Crystal; System; Method; Remark; Segregation energy from a substitutional site in bulk NiAl (negative if bound) [eV]
substitutional W at the Al site of the Σ5 (210)[001] symmetric tilt grain boundary in CsCl-type NiAl; on the most open Al site of the GB, 1 solute/0.73 nm²; r²SCAN; not checked against measurements; -0.47